We ran DFT-r2SCAN on MgAgI3 in R-3 and found that its hole mass (harmonic mean over directions) is 0.765 m_e. We ran MS-PBEl on orthorhombic C2 N1 V3 in Immm, no. 71 (remark: doubtful: it includes the strain energy of another functional's geometry) and found that its energy of formation is -0.62 eV/atom. We ran optPBE-vdW on tetragonal Ge2 Rh2 Sr1 in I4/mmm, no. 139 and found that its density of states within about 0.2 eV of the Fermi level is 0.320 states/eV per atom. We ran DFT-HSE06 on orthorhombic Ba1 Mg1 Sb2 Sr1 in Cmc21, no. 36 and found that its computed smallest direct gap is 1.324 eV and its hole mass (harmonic mean over directions) is 0.365 m_e. When hexagonal Co1 Rh1 Ta1 in P63/mmc, no. 194 is calculated with MS-PBEl, the energy of formation is -0.38 eV/atom. When tetragonal O (oxygen) in P42/mnm, no. 136 is calculated with HSE06+D3(BJ), the computed band gap is 4.22 eV. When Ca3AuN in Pm-3m (+2.4% uniaxial strain along [001]) is calculated with DFT-r2SCAN, the computed band gap is 0.00 eV. We ran PET-MAD-S 1.6 (machine-learned potential) on monoclinic Au2 Se1 Te2 in C2/m, no. 12 and found that its lowest optical phonon at the zone centre (negative if imaginary) is -49.49 cm⁻¹. We ran optB88-vdW on cubic Co4 Mo1 Zr1 in F-43m, no. 216 and found that its volume is 12.7 Å³/atom. When tetragonal As1 In6 P5 in P-4m2, no. 115 is calculated with SCAN+rVV10, the hole mass (harmonic mean over directions) is 0.136 m_e. We ran r2SCAN+D3(BJ) on rhombohedral Ca1 P1 S3 in R-3, no. 148 and found that its mean electron mass is 0.91 m_e. When orthorhombic Ca3 N3 Nb1 in Cmcm, no. 63 is calculated with DFT-PBEsol, the computed band gap is 0.50 eV.